DFT results

| Crystal | Theory | Remark | Result |
|---|---|---|---|
| glassy Ta-Hf-O (cation ratio Ta:Hf = 74:26) | r2SCAN+rVV10 | a learned potential made the glass | gravimetric density 8.025 g/cc; elastic modulus 106.188 GPa; mean coordination of the cations 5.866; mean bond length 2.003 Å; ΔE_form -3.188 eV per atom |
| amorphous W52Ni37Al11 | r2SCAN | a learned potential made the glass; some cells are partly ordered | harmonic vibrational heat capacity per unit mass at 500 K 0.202 J/g·K; harmonic vibrational heat capacity per unit mass at 600 K 0.204 J/g·K |